Relaxed structures from a DFT study of a Ge vacancy near the interface of SiO2 on Si0.5Ge0.5(001) strained to Si

They can include metastable forms and reference structures, such as a clean host or a free molecule. Learned potentials proposed many of the starting structures, and made any amorphous part.

A periodic cell (Ge43H6O69Si89, charge +1, net moment 1 μB), relaxed in r2SCAN:
207
Lattice="10.8886 0 0 0 10.8886 0 0.5626 0.159 30.5215" pbc="T T T"
O 10.509 4.348 0.078
O 2.82 8.237 0.133
Si 7.332 7.522 0.502
O 8.56 2.664 0.621
Si 1.694 7.114 0.601
Si 9.116 9.127 0.644
Si 3.833 9.445 0.633
Si 4.206 4.106 0.661
Si 7.325 1.555 0.822
H 1.166 2.708 1.167
Si 9.35 4.007 1.176
Si 0.796 1.282 1.349
Si 7.964 5.708 1.827
Ge 0.074 8.219 1.915
Ge 5.583 8.362 1.88
Ge 5.621 2.756 1.98
Si 2.8 5.484 1.984
Si 2.64 0.01 2.081
Si 8.287 10.76 2.108
Ge 9.935 1.174 3.178
Ge 4.355 6.793 3.244
Ge 4.133 1.397 3.344
Ge 9.532 6.788 3.256
Si 6.968 4.108 3.362
Si 1.51 9.395 3.454
Si 6.874 9.548 3.469
Ge 10.345 4.536 3.648
Si 1.753 4.685 3.966
Si 8.398 2.591 4.591
Si 2.967 8.065 4.721
Si 2.89 2.804 4.846
Ge 5.593 5.367 4.805
Si 8.284 8.15 4.768
Ge 5.473 10.86 4.82
Ge 0.172 10.743 4.853
Ge 1.699 6.421 5.878
Si 9.675 3.969 5.965
Ge 7.066 1.244 6.077
Ge 1.574 1.303 6.168
Ge 6.996 6.756 6.184
Si 4.173 9.442 6.182
Si 9.668 9.391 6.188
Si 4.32 3.982 6.255
Ge 0.243 7.911 7.382
Ge 0.164 2.719 7.513
Si 8.373 5.293 7.46
Ge 5.751 2.639 7.576
Si 2.953 5.319 7.601
Ge 5.606 8.149 7.593
Si 2.87 10.779 7.582
Si 8.352 10.761 7.577
Ge 4.258 1.28 8.926
Ge 9.712 6.653 8.889
Si 1.541 9.352 8.884
Ge 9.676 1.307 8.952
Si 1.578 3.996 8.959
Si 7.083 4.01 8.967
Ge 4.242 6.742 9.007
Si 6.997 9.473 8.992
Si 8.365 8.071 10.296
Ge 11.067 10.731 10.331
Si 2.936 2.663 10.357
Si 8.368 2.679 10.426
Ge 0.192 5.308 10.382
Ge 5.668 5.329 10.387
Si 2.884 8.132 10.398
Ge 5.602 10.818 10.4
Ge 1.607 1.25 11.741
Si 9.637 9.411 11.72
Ge 6.954 1.342 11.822
Si 4.262 4.002 11.783
Si 9.715 4.002 11.826
Ge 1.569 6.711 11.79
Ge 7.057 6.739 11.788
Si 4.204 9.503 11.795
Ge 5.631 8.175 13.143
Si 8.265 10.73 13.111
Ge 11.129 2.639 13.188
Si 2.96 5.348 13.194
Si 8.384 5.354 13.239
Ge 10.991 8.068 13.158
Ge 5.592 2.738 13.324
Si 2.902 10.823 13.271
Ge 9.643 1.187 14.437
Si 1.488 9.396 14.512
Si 1.637 4.011 14.587
Ge 4.304 6.79 14.578
Si 6.95 9.482 14.624
Si 7.045 4.104 14.696
Ge 9.665 6.737 14.714
Ge 4.198 1.342 14.777
Si 10.96 10.674 15.831
Si 8.407 2.603 15.901
Si 2.829 8.11 15.923
Ge 11.17 5.334 16.024
Ge 5.855 5.673 16.102
Si 8.28 8.179 16.065
Ge 5.65 10.837 16.141
Si 3.055 2.95 16.186
O 1.079 0.846 16.563
Si 10.094 3.578 17.183
Si 4.266 4.561 17.334
Si 3.998 9.549 17.314
Si 9.458 9.708 17.338
Si 7.346 1.139 17.393
Si 1.847 6.534 17.37
Si 0.816 1.977 17.699
O 2.315 2.621 17.665
Ge 6.965 7.152 17.797
O 3.092 5.591 17.875
O 8.438 10.893 17.877
H 3.069 10.518 17.962
H 9.627 4.014 18.511
O 5.062 3.95 18.613
O 6.866 2.008 18.689
O 1.117 7.152 18.689
O 10.027 8.926 18.661
Si 5.336 8.537 18.897
O 11.237 1.222 19.047
Si 6.366 3.389 19.385
O 7.585 4.469 19.457
O 9.618 6.414 19.529
Si 10.672 7.658 19.453
Si 8.039 6.02 19.72
O 5.892 9.874 19.697
O 4.777 7.526 20.071
Si 10.943 1.283 20.637
O 5.878 3.092 20.878
O 11.102 8.183 20.922
O 9.348 1.23 20.987
O 0.689 2.665 21.154
Si 5.615 10.453 21.196
O 4.614 0.829 21.265
O 7.758 6.323 21.307
O 0.715 10.827 21.269
O 3.268 3.072 21.471
Si 4.698 2.384 21.722
Si 4.575 7.706 21.68
O 7.033 10.94 21.771
Si 10.94 9.479 21.887
O 1.559 5.031 21.998
O 3.056 7.293 22.041
O 4.922 9.251 22.042
Si 8.585 0.285 22.078
Si 1.793 3.407 22.07
O 9.347 9.742 22.084
O 5.55 6.758 22.542
Si 7.024 6.139 22.755
Si 2.329 6.134 22.905
O 6.925 4.58 23.188
O 5.156 2.558 23.267
O 0.747 9.217 23.314
O 8.694 0.971 23.53
O 1.571 2.807 23.552
O 3.454 5.274 23.69
O 1.398 6.808 24.04
O 7.735 6.932 23.983
Si 6.137 3.516 24.132
H 1.93 3.256 24.321
Si 0.66 8.163 24.532
O 10.027 7.783 24.832
O 7.158 2.573 24.948
Si 8.039 1.22 24.977
O 5.274 4.335 25.235
Si 3.883 5.149 25.235
Si 8.598 7.265 25.316
O 7.132 10.823 25.407
O 2.673 4.324 25.94
O 4.05 6.617 25.874
O 1.287 8.801 25.872
O 9.26 1.445 26.01
O 8.78 5.929 26.231
O 7.954 8.438 26.24
O 5.429 8.866 26.274
H 2.915 10.673 26.345
O 0.677 2.726 26.547
Si 6.86 9.615 26.455
Si 4.519 7.711 26.968
Si 2.182 9.577 26.983
Si 10.098 2.275 27.096
Si 1.934 3.544 27.144
O 9.288 3.618 27.512
O 3.228 8.47 27.585
Si 8.902 5.184 27.66
O 3.009 2.539 27.818
O 6.894 10.291 27.94
O 5.078 4.21 27.988
O 5.352 6.88 28.098
O 1.283 10.211 28.188
O 1.441 4.586 28.267
O 10.337 1.287 28.352
O 5.354 1.571 28.374
O 7.471 5.282 28.408
Si 4.397 2.852 28.58
O 10.059 5.892 28.582
Si 5.888 5.456 28.655
Si 6.192 0.355 29.042
Si 11.112 10.992 29.131
Si 0.554 5.428 29.307
H 7.5 7.51 29.608
O 10.052 9.889 29.68
O 1.484 6.663 29.802
O 7.357 1.044 29.944
O 5.141 10.343 29.901
O 4.08 3.174 30.15
O 5.591 5.362 30.258
O 0.912 0.792 30.432

A periodic cell (Ge43H6O69Si89, charge -1, net moment 1 μB), relaxed in r2SCAN:
207
Lattice="10.8886 0 0 0 10.8886 0 0.5626 0.159 30.5215" pbc="T T T"
O 8.48 2.726 0.366
Si 1.949 7.116 0.422
Si 4.624 4.055 0.534
Si 4.121 9.369 0.561
Si 1.428 1.378 0.7
Si 7.443 1.514 0.811
Si 9.362 8.991 0.927
Si 9.513 3.857 1.006
Si 7.774 7.234 1.029
Si 3.045 5.365 1.635
Si 2.932 0.073 1.901
Ge 5.782 8.222 1.888
Ge 0.466 8.077 1.979
Ge 5.804 2.721 2.064
Ge 0.223 2.715 2.247
Si 8.428 10.781 2.188
Si 8.488 5.439 2.422
Si 1.72 4.302 3.24
Ge 4.298 6.79 3.175
Si 1.588 9.685 3.298
Ge 4.24 1.412 3.381
Si 6.978 9.489 3.526
Ge 9.658 1.355 3.617
Si 6.937 4.112 3.568
Ge 0.934 6.525 3.948
Ge 9.563 6.101 4.522
Si 2.766 8.096 4.521
Si 2.872 2.877 4.766
Si 8.202 2.718 4.933
Ge 5.476 5.472 4.864
Ge 0.153 10.785 4.899
Ge 5.444 10.767 4.872
Si 8.285 8.108 5.033
Ge 1.472 1.476 6.164
Si 9.396 4.273 6.2
Si 3.936 9.406 6.208
Ge 6.845 1.305 6.279
Si 4.043 4.212 6.289
Si 9.702 9.422 6.348
Ge 6.774 6.879 6.372
Ge 10.947 2.926 7.535
Ge 0.326 7.913 7.521
Ge 5.468 2.801 7.647
Si 2.576 5.614 7.563
Si 2.691 10.877 7.594
Si 8.106 5.45 7.739
Ge 5.368 8.257 7.724
Si 8.269 10.836 7.655
Ge 4.067 1.359 8.987
Ge 9.555 1.457 8.986
Si 1.467 4.154 9.017
Ge 9.595 6.829 9.002
Si 1.366 9.501 9.001
Si 6.827 4.096 9.119
Ge 4.002 6.805 9.08
Si 6.863 9.564 9.058
Si 2.766 2.759 10.412
Ge 10.921 5.402 10.443
Si 8.211 8.178 10.391
Ge 5.463 10.924 10.438
Ge 10.917 10.892 10.41
Si 8.211 2.777 10.476
Ge 5.445 5.442 10.491
Si 2.732 8.265 10.468
Ge 1.458 1.366 11.832
Ge 1.425 6.809 11.837
Si 9.491 9.532 11.789
Ge 6.822 1.423 11.875
Si 4.087 4.078 11.868
Si 9.571 4.088 11.884
Ge 6.906 6.825 11.857
Si 4.083 9.597 11.855
Ge 10.854 8.158 13.193
Ge 5.501 8.265 13.195
Si 8.121 10.825 13.179
Ge 10.976 2.738 13.256
Si 2.794 5.438 13.251
Si 8.243 5.432 13.282
Si 2.77 10.911 13.313
Ge 5.46 2.814 13.366
Ge 9.515 1.261 14.507
Si 1.37 9.461 14.55
Si 1.492 4.093 14.647
Ge 4.18 6.865 14.612
Si 6.928 4.159 14.737
Ge 9.549 6.805 14.745
Si 6.823 9.552 14.678
Ge 4.081 1.407 14.82
Si 10.853 10.735 15.863
Si 8.281 2.671 15.969
Si 2.721 8.184 15.961
Ge 11.033 5.406 16.085
Ge 5.733 5.724 16.111
Si 8.188 8.254 16.082
Si 2.942 3.02 16.199
Ge 5.523 10.895 16.188
O 1.006 0.896 16.575
Si 9.994 3.621 17.241
Si 4.154 4.617 17.348
Si 7.229 1.172 17.425
Si 1.751 6.591 17.376
Si 3.901 9.591 17.383
Si 9.361 9.765 17.376
Si 0.735 2.026 17.702
O 2.225 2.681 17.697
Ge 6.881 7.177 17.767
O 2.988 5.647 17.907
O 8.334 10.942 17.925
H 2.99 10.531 18.098
O 4.931 3.977 18.635
H 9.589 3.995 18.609
O 6.719 2.002 18.742
O 1.045 7.226 18.702
O 9.92 8.976 18.713
Si 5.288 8.531 18.895
O 11.188 1.241 19.05
Si 6.242 3.409 19.381
O 7.475 4.472 19.404
Si 10.576 7.677 19.44
O 9.54 6.417 19.466
Si 7.957 6.02 19.643
O 5.914 9.816 19.737
O 4.744 7.498 20.067
Si 10.911 1.231 20.631
O 5.781 3.136 20.895
O 11.011 8.128 20.936
O 9.32 1.15 20.979
O 0.648 2.584 21.229
O 7.716 6.28 21.247
Si 5.641 10.377 21.234
O 0.704 10.766 21.225
O 4.658 0.767 21.287
O 3.231 2.912 21.622
Si 4.568 7.642 21.674
Si 4.709 2.311 21.77
Si 10.953 9.431 21.89
O 7.048 10.846 21.853
O 1.583 4.945 21.958
O 3.047 7.233 22.038
Si 8.599 0.24 22.121
Si 1.752 3.324 22.136
O 4.934 9.175 22.075
O 9.383 9.715 22.196
O 5.524 6.65 22.516
Si 7.018 6.068 22.697
Si 2.337 6.047 22.873
O 6.981 4.515 23.181
O 5.266 2.441 23.287
O 0.87 9.159 23.258
O 8.744 1.005 23.528
O 1.454 2.833 23.647
O 3.462 5.202 23.674
O 7.752 6.919 23.865
O 1.368 6.69 23.987
Si 6.22 3.438 24.138
H 1.871 3.275 24.393
Si 0.715 8.09 24.459
O 10.049 7.82 24.696
Si 8.164 1.196 25.015
O 7.236 2.527 25.007
O 5.306 4.259 25.189
Si 3.94 5.107 25.206
Si 8.67 7.175 25.173
O 7.325 10.746 25.433
O 4.196 6.579 25.807
O 1.39 8.647 25.8
O 8.935 5.751 25.918
O 9.434 1.435 25.986
O 2.726 4.323 25.957
O 8.022 8.263 26.192
O 5.539 8.858 26.284
H 2.902 10.578 26.397
Si 7.021 9.514 26.452
O 0.912 2.557 26.746
Si 4.656 7.652 26.935
Si 2.216 9.414 26.965
Si 10.267 2.159 27.163
Si 2.162 3.475 27.221
Si 9.182 5.164 27.414
O 9.508 3.568 27.484
O 3.324 8.352 27.535
O 3.382 2.553 27.737
O 5.523 4.153 27.843
O 7.165 10.137 27.946
O 10.453 5.977 28.036
O 5.527 6.819 28.032
O 5.691 1.454 28.112
O 1.199 9.92 28.121
O 7.815 5.446 28.22
O 10.358 1.067 28.367
Si 4.833 2.792 28.413
O 1.722 4.487 28.389
Si 6.238 5.444 28.54
Si 6.412 0.266 28.964
Si 0.71 5.532 29.107
Si 11.127 10.735 29.144
O 1.619 6.763 29.637
O 5.297 10.315 29.779
O 7.471 0.974 29.948
O 10.134 9.665 29.865
O 4.683 3.041 30.002
O 6.062 5.282 30.141
H 8.275 6.852 30.17
H 2.493 2.528 30.258
O 10.813 4.793 30.294
O 1.075 0.486 30.355
O 3.672 8.363 30.488

A periodic cell (Ge43H6O69Si89, charge -4), relaxed in r2SCAN:
207
Lattice="10.8886 0 0 0 10.8886 0 0.5626 0.159 30.5215" pbc="T T T"
O 3.005 8.148 0.056
O 8.403 2.727 0.306
Si 1.774 7.155 0.597
Si 4.082 9.258 0.645
Si 1.464 1.156 0.705
Si 4.498 4.158 0.66
Si 7.362 1.549 0.825
Si 9.488 3.79 0.993
Si 9.367 9.069 0.982
Si 7.877 7.23 1.222
Si 2.838 5.388 1.815
Ge 5.758 8.144 1.978
Si 2.899 10.793 2.03
Ge 0.18 2.507 2.131
Ge 5.8 2.826 2.099
Ge 0.223 7.946 2.195
Si 8.313 10.802 2.187
Si 8.76 5.447 2.544
Ge 4.183 1.462 3.346
Si 1.467 4.126 3.301
Ge 4.212 6.759 3.311
Si 1.525 9.504 3.422
Ge 9.631 1.28 3.602
Si 7.081 4.156 3.579
Si 6.876 9.564 3.554
Ge 10.644 5.554 4.299
Si 8.402 8.131 4.654
Si 2.806 2.842 4.764
Si 2.863 8.157 4.762
Ge 5.453 0.037 4.859
Si 8.297 2.72 4.943
Ge 5.562 5.455 4.862
Ge 0.146 10.764 4.923
Ge 1.34 6.766 5.989
Si 9.659 4.171 6.138
Ge 1.507 1.408 6.193
Si 4.132 4.124 6.216
Ge 6.986 6.93 6.175
Si 4.112 9.511 6.227
Si 9.509 9.48 6.222
Ge 6.895 1.367 6.273
Si 8.256 5.439 7.549
Si 2.713 5.468 7.516
Ge 5.521 2.805 7.638
Ge 10.992 2.81 7.587
Ge 5.541 8.226 7.632
Ge 10.973 8.174 7.556
Si 2.789 10.874 7.604
Si 8.251 10.865 7.641
Ge 4.133 1.37 9.002
Ge 9.569 1.407 9.023
Si 1.5 4.108 9.005
Si 6.946 4.135 9.013
Ge 4.085 6.821 8.986
Ge 9.595 6.785 8.988
Si 1.443 9.533 8.985
Si 6.916 9.556 9.052
Si 2.837 2.774 10.41
Si 8.244 2.798 10.442
Ge 5.539 5.444 10.411
Ge 10.985 5.404 10.418
Si 2.788 8.239 10.403
Si 8.265 8.183 10.378
Ge 5.517 10.902 10.43
Ge 10.966 10.865 10.418
Ge 1.519 1.365 11.809
Si 4.176 4.092 11.828
Si 9.604 4.096 11.85
Ge 1.493 6.803 11.811
Ge 6.953 6.825 11.827
Si 9.554 9.507 11.792
Si 4.1 9.592 11.809
Ge 6.872 1.432 11.858
Si 8.178 10.821 13.145
Ge 11.023 2.751 13.211
Si 2.857 5.425 13.193
Si 8.278 5.438 13.24
Ge 10.919 8.15 13.188
Ge 5.53 8.273 13.159
Si 2.816 10.895 13.279
Ge 5.503 2.824 13.356
Ge 9.568 1.257 14.476
Si 1.429 9.467 14.54
Si 1.561 4.09 14.602
Ge 4.202 6.868 14.588
Si 6.868 9.559 14.644
Si 6.987 4.171 14.719
Ge 9.582 6.796 14.731
Ge 4.101 1.41 14.809
Si 10.882 10.715 15.83
Si 8.333 2.675 15.929
Si 2.768 8.198 15.942
Ge 11.108 5.41 16.035
Si 8.224 8.266 16.043
Ge 5.779 5.734 16.071
Si 2.982 3.037 16.175
Ge 5.582 10.908 16.15
O 1.023 0.865 16.589
Si 10.044 3.637 17.186
Si 4.193 4.641 17.314
Si 1.808 6.589 17.346
Si 3.961 9.605 17.349
Si 9.382 9.773 17.334
Si 7.286 1.175 17.388
Si 0.762 2.031 17.67
O 2.258 2.673 17.676
Ge 6.926 7.172 17.734
O 3.049 5.672 17.931
O 8.382 10.954 17.943
H 3.068 10.526 18.113
O 4.977 3.997 18.611
H 9.636 4.015 18.556
O 6.769 2.013 18.714
O 1.072 7.211 18.679
O 9.942 8.971 18.683
Si 5.337 8.533 18.86
O 11.212 1.285 19.054
Si 6.282 3.414 19.346
O 7.516 4.472 19.439
Si 10.6 7.673 19.393
O 9.568 6.412 19.472
Si 7.977 6.035 19.627
O 5.952 9.815 19.741
O 4.771 7.519 20.057
Si 10.903 1.252 20.617
O 5.802 3.122 20.861
O 11.025 8.132 20.9
O 9.313 1.183 20.988
O 7.741 6.308 21.248
Si 5.644 10.39 21.215
O 0.678 10.778 21.218
O 4.646 0.77 21.271
O 0.635 2.59 21.259
O 3.235 2.918 21.569
Si 4.715 2.322 21.728
Si 4.583 7.663 21.653
Si 10.917 9.431 21.843
O 1.614 4.953 21.9
O 7.027 10.9 21.866
O 3.059 7.259 22.024
Si 8.587 0.255 22.11
Si 1.77 3.337 22.111
O 4.939 9.195 22.072
O 9.34 9.71 22.126
O 5.534 6.677 22.512
Si 7.032 6.099 22.686
Si 2.333 6.063 22.829
O 6.978 4.541 23.164
O 0.783 9.159 23.239
O 5.237 2.485 23.258
O 8.757 0.967 23.545
O 1.506 2.875 23.638
O 3.447 5.239 23.664
O 1.289 6.674 23.891
O 7.756 6.935 23.877
Si 6.202 3.47 24.112
H 1.933 3.321 24.377
Si 0.679 8.071 24.424
O 10.037 7.803 24.787
Si 8.141 1.21 25.014
O 7.219 2.543 24.958
O 5.301 4.296 25.171
Si 3.918 5.123 25.2
Si 8.621 7.199 25.223
O 7.269 10.786 25.442
O 1.478 8.606 25.695
O 4.133 6.592 25.817
O 2.716 4.293 25.912
O 9.393 1.482 25.994
O 8.814 5.788 26.004
O 7.96 8.323 26.19
O 5.467 8.878 26.259
Si 6.938 9.557 26.466
H 2.818 10.603 26.455
O 0.84 2.644 26.769
Si 4.595 7.675 26.943
Si 2.141 9.396 26.947
Si 10.207 2.206 27.196
Si 2.105 3.549 27.231
O 9.417 3.598 27.512
Si 9.083 5.196 27.506
O 3.265 8.37 27.55
O 3.287 2.626 27.815
O 5.448 4.177 27.902
O 5.487 6.853 28.015
O 0.968 9.817 27.965
O 7.036 10.183 27.951
O 10.348 6.023 28.103
O 5.528 1.46 28.223
O 1.694 4.665 28.299
O 7.72 5.447 28.326
O 10.318 1.09 28.363
Si 4.734 2.84 28.52
Si 6.134 5.481 28.62
Si 6.283 0.258 29.038
Si 11.063 10.699 29.092
Si 0.642 5.575 29.151
O 1.491 6.797 29.753
O 5.218 10.238 29.836
O 10.035 9.738 29.875
O 7.362 0.975 29.978
O 1.247 0.375 30.125
O 4.602 3.144 30.09
O 10.805 4.658 30.232
O 5.857 5.411 30.202
H 2.655 2.348 30.4
H 8.316 6.79 30.379

A periodic cell (Ge43H6O69Si89, charge -3, net moment 1 μB), relaxed in r2SCAN:
207
Lattice="10.8886 0 0 0 10.8886 0 0.5626 0.159 30.5215" pbc="T T T"
O 2.874 8.168 0.127
O 8.375 2.65 0.263
Si 1.717 7.083 0.632
Si 4.439 4.152 0.675
Si 3.946 9.315 0.662
Si 1.342 1.269 0.774
Si 7.296 1.527 0.823
Si 7.56 7.332 0.84
Si 9.192 9.084 0.838
Si 9.438 3.77 0.881
Si 2.799 5.359 1.882
Ge 5.638 8.212 1.972
Ge 5.743 2.798 2.112
Si 8.4 5.502 2.089
Ge 0.146 8.138 2.061
Si 2.807 10.86 2.054
Ge 0.132 2.677 2.228
Si 8.309 10.821 2.183
Ge 4.174 6.769 3.328
Ge 4.18 1.419 3.401
Si 7.067 4.159 3.525
Si 1.375 4.308 3.472
Si 1.508 9.503 3.479
Si 6.901 9.527 3.523
Ge 9.621 1.322 3.613
Ge 9.996 6.505 3.642
Si 2.793 2.868 4.772
Ge 5.554 5.438 4.835
Si 2.768 8.046 4.835
Si 8.397 8.099 4.777
Ge 0.143 10.804 4.934
Ge 5.509 10.885 4.911
Si 8.419 2.872 4.967
Ge 1.199 6.427 5.928
Si 9.889 4.362 6.084
Ge 1.525 1.416 6.224
Ge 6.993 1.419 6.218
Si 4.162 4.106 6.242
Ge 6.994 6.815 6.229
Si 4.097 9.457 6.192
Si 9.62 9.452 6.277
Ge 0.204 8.069 7.543
Ge 5.58 2.775 7.629
Ge 10.987 2.831 7.59
Si 8.34 5.352 7.566
Si 2.773 5.474 7.557
Ge 5.558 8.205 7.616
Si 2.814 10.844 7.602
Si 8.288 10.864 7.626
Ge 4.168 1.354 8.983
Ge 9.646 1.375 9.018
Si 1.552 4.075 9.008
Si 6.984 4.104 9.027
Ge 4.16 6.784 9.011
Ge 9.631 6.776 8.982
Si 1.475 9.489 8.994
Si 6.94 9.542 9.028
Si 2.873 2.742 10.419
Si 8.297 2.752 10.439
Ge 5.58 5.415 10.436
Ge 11.021 5.379 10.402
Si 2.843 8.207 10.415
Si 8.293 8.161 10.371
Ge 11.01 10.831 10.43
Ge 5.54 10.889 10.422
Ge 1.55 1.341 11.822
Ge 6.909 1.399 11.849
Si 4.209 4.069 11.844
Si 9.658 4.069 11.849
Ge 1.526 6.771 11.808
Ge 6.992 6.804 11.839
Si 9.586 9.482 11.79
Si 4.155 9.568 11.829
Ge 11.062 2.725 13.232
Si 2.893 5.408 13.231
Ge 10.951 8.113 13.182
Ge 5.576 8.242 13.173
Si 8.213 10.802 13.157
Si 8.334 5.411 13.26
Si 2.852 10.883 13.301
Ge 5.551 2.79 13.35
Ge 9.602 1.246 14.486
Si 1.446 9.437 14.538
Si 1.579 4.071 14.635
Ge 4.254 6.85 14.6
Si 7.015 4.139 14.716
Ge 9.635 6.774 14.737
Si 6.9 9.535 14.653
Ge 4.161 1.392 14.806
Si 10.924 10.71 15.846
Si 8.363 2.651 15.951
Si 2.79 8.162 15.956
Ge 11.12 5.38 16.081
Ge 5.806 5.701 16.095
Si 8.254 8.226 16.062
Si 3.014 2.994 16.199
Ge 5.608 10.883 16.169
O 1.07 0.85 16.603
Si 10.068 3.601 17.232
Si 4.228 4.597 17.337
Si 9.424 9.741 17.347
Si 7.312 1.157 17.408
Si 1.827 6.567 17.379
Si 3.972 9.589 17.354
Si 0.796 2.002 17.703
O 2.289 2.65 17.702
Ge 6.933 7.172 17.761
O 3.069 5.629 17.916
O 8.41 10.921 17.922
H 3.069 10.529 18.08
O 5.01 3.965 18.632
H 9.653 3.972 18.6
O 6.815 1.997 18.732
O 1.115 7.194 18.716
O 9.992 8.954 18.69
Si 5.336 8.536 18.879
O 11.23 1.235 19.064
Si 6.322 3.397 19.371
O 7.544 4.472 19.436
Si 10.638 7.66 19.426
O 9.596 6.405 19.474
Si 8.006 6.032 19.641
O 5.939 9.828 19.741
O 4.762 7.519 20.057
Si 10.933 1.237 20.638
O 5.852 3.104 20.882
O 11.05 8.127 20.927
O 9.341 1.174 21.004
O 0.674 2.591 21.23
O 7.753 6.328 21.244
Si 5.649 10.395 21.229
O 0.708 10.77 21.248
O 4.659 0.78 21.3
O 3.268 2.957 21.541
Si 4.733 2.337 21.745
Si 4.578 7.661 21.659
O 1.605 4.959 21.929
Si 10.943 9.425 21.879
O 7.048 10.885 21.851
O 3.054 7.262 22.027
Si 8.604 0.244 22.12
Si 1.797 3.341 22.104
O 4.944 9.192 22.072
O 9.362 9.702 22.139
O 5.536 6.666 22.493
Si 7.039 6.108 22.685
Si 2.342 6.067 22.852
O 7.014 4.545 23.142
O 5.238 2.518 23.276
O 0.804 9.153 23.275
O 8.751 0.951 23.556
O 1.551 2.831 23.614
O 3.479 5.238 23.646
O 1.335 6.685 23.945
O 7.735 6.96 23.875
Si 6.231 3.495 24.112
H 1.994 3.251 24.361
Si 0.68 8.069 24.466
O 10.028 7.78 24.764
Si 8.127 1.204 25.021
O 7.236 2.556 24.954
O 5.362 4.359 25.165
Si 3.94 5.116 25.186
Si 8.603 7.217 25.223
O 7.228 10.8 25.449
O 2.772 4.205 25.849
O 4.076 6.582 25.831
O 1.401 8.624 25.774
O 9.379 1.453 26.003
O 8.775 5.808 26.009
O 7.961 8.355 26.185
O 5.452 8.844 26.228
H 2.84 10.597 26.399
Si 6.902 9.557 26.461
O 0.814 2.668 26.706
Si 4.57 7.666 26.941
Si 2.151 9.432 26.968
Si 10.197 2.226 27.17
Si 2.085 3.555 27.176
O 9.395 3.609 27.469
Si 9.029 5.194 27.501
O 3.263 8.389 27.563
O 3.199 2.615 27.858
O 5.348 4.168 27.912
O 5.453 6.841 28.017
O 1.066 9.93 28.046
O 6.949 10.171 27.954
O 1.675 4.765 28.139
O 5.458 1.459 28.241
O 10.262 6.034 28.152
O 7.654 5.379 28.311
O 10.345 1.156 28.369
Si 4.653 2.83 28.547
Si 6.074 5.457 28.619
Si 6.191 0.235 29.044
Si 0.614 5.537 29.102
Si 11.045 10.764 29.117
O 1.428 6.734 29.799
O 9.956 9.762 29.762
O 5.099 10.225 29.822
H 7.844 7.263 29.917
O 7.272 0.911 30.011
O 4.532 3.13 30.118
O 10.869 4.467 30.106
O 5.812 5.385 30.206
O 1.063 0.395 30.32
H 2.521 2.364 30.351
